formula	space group	system	theory	remark	result
W₂ReO₉	Cmmm	-0.75% [100] uniaxial strain	LDA	doubtful	density of electronic states g(E) within roughly 0.4 eV on either side of the Fermi level 0.140 states/eV per atom
TiHf₂VSi₄	Pmmm	-	MACE-MPA-0 (machine-learned potential)	-	formation energy per atom -0.4 eV/atom
BiOI	-	sheet, +3% uniaxial strain along a shortest lattice vector, other dimensions held	PET-OMat-S+D3(BJ) (machine-learned potential)	-	E_strain 5.928 meV/atom; uniaxial stress (tension positive) 2.351 N/m
CoPd2NiGe4	Pm	+1.5% uniaxial strain along [001], other dimensions held	optB88-vdW	-	density of electronic states g(E) within roughly 0.2 eV on either side of the Fermi level 0.323 states/eV per atom
Mn₂Tc₂O₇	I4₁/amd	-	PBE+U	-	theoretical lowest unoccupied minus highest occupied band energy on the Brillouin-zone sampling grid (can exceed the band gap, 0 if smaller than 0.1 eV) 0.00 eV
TaNb₂N₃	Immm	-	r2SCAN	-	lattice parameter along the a axis 3.111 angstrom; b lattice parameter 4.400 angstrom; unit cell dimension c 9.431 angstrom; mass density 10.52 g/cm3; average nearest-neighbour interatomic distance 2.174 angstrom
Sn₂HfTiO₆	Amm2	-	PBEsol	-	mass density 6.991 g/cm3; average nearest-neighbour interatomic distance 1.969 angstrom; lattice parameter along the a axis 7.823 angstrom; b lattice parameter 5.735 angstrom; unit cell dimension c 5.927 angstrom; avg. NN distance at the Sn site (5 neighbors) 2.448 angstrom
GeC₃O₈	C2	-	PBEsol	-	formation energy per atom -1.1 eV/atom